DFT results

cubic Sc3In by r2SCAN meta-GGA => formation enthalpy -0.4 eV atom⁻¹
rhombohedral LiSc4Ir2 [#166] by rVV10 (remark: doubtful: it includes the strain energy of another functional's geometry) => formation enthalpy -0.7 eV atom⁻¹
tetragonal IrS2 [#136] by RPA@r2SCAN => formation enthalpy -0.3 eV atom⁻¹ [observed: IrS2 (Pnma): formation enthalpy = -33 kcal/mol, or -0.477 eV/atom (298 K)]
rhombohedral Pb2HgSnTe4 [#160] by DFT (PBEsol) => formation enthalpy -0.3 eV atom⁻¹
orthorhombic GeSb [#53] by r2SCAN+SOC (remark: doubtful: it includes the strain energy of another functional's geometry) => formation enthalpy 0.3 eV atom⁻¹
tetragonal Cs4RbAgO2Se [#123] by DFT (PBEsol) => formation enthalpy -1.0 eV atom⁻¹
monoclinic Fe5Ni6Ga [#12] by DFT (PBEsol) => formation enthalpy -0.1 eV atom⁻¹
orthorhombic PtCo2PdNi4 [#47] by DFT (PBEsol) => formation enthalpy 0.0 eV atom⁻¹
Rh4AuMg3 [I4/mmm] by DFT (PBEsol) => formation enthalpy -0.3 eV atom⁻¹
hexagonal Hf4ZnC3 [#194] by OFR2 (remark: doubtful: it includes the strain energy of another functional's geometry) => formation enthalpy -0.9 eV atom⁻¹
orthorhombic Al3B5N6As2 [#25] by rev-vdW-DF2 => formation enthalpy -0.3 eV atom⁻¹
BiAlCl6 [R-3] by WC (remark: doubtful: it includes the strain energy of another functional's geometry) => formation enthalpy -1.2 eV atom⁻¹
CsVS2O8 [C2/m] by DFT (PBEsol) => formation enthalpy -1.8 eV atom⁻¹
tetragonal Ni4FeGa5 [#123] by PET-OMat-S (machine-learned potential) => formation enthalpy -0.3 eV atom⁻¹
trigonal Mg3Pb3Se2Te4 [#156] by HSE06 hybrid DFT => formation enthalpy -0.7 eV atom⁻¹
orthorhombic MoPd3Rh5 [#44] by AM05 (remark: doubtful: it includes the strain energy of another functional's geometry) => formation enthalpy -0.1 eV atom⁻¹
monoclinic LiAsO2 [#11] by TM (remark: doubtful: it includes the strain energy of another functional's geometry) => formation enthalpy -1.6 eV atom⁻¹
tetragonal NaCu2VS4 [#111] by MACE-MPA-0 (machine-learned potential) => formation enthalpy -0.7 eV atom⁻¹
trigonal Rb2CuVCl6 [#164] by r2SCAN meta-GGA => formation enthalpy -1.7 eV atom⁻¹
monoclinic Rh6PtCu [#12] by HSE06 hybrid DFT => formation enthalpy 0.0 eV atom⁻¹
monoclinic Hg3SnSe2Br6 [#12] by TPSS (remark: doubtful: it includes the strain energy of another functional's geometry) => formation enthalpy -0.5 eV atom⁻¹
orthorhombic SrPdFeBi2 [#22] by MS-B86bl (remark: doubtful: it includes the strain energy of another functional's geometry) => formation enthalpy -0.3 eV atom⁻¹
CoNi2Ag3Al6 [Pm] by r2SCAN+rVV10 (remark: doubtful: it includes the strain energy of another functional's geometry) => formation enthalpy -0.3 eV atom⁻¹
Co6HfGe4 [P-6m2] by r2SCAN meta-GGA => formation enthalpy -0.2 eV atom⁻¹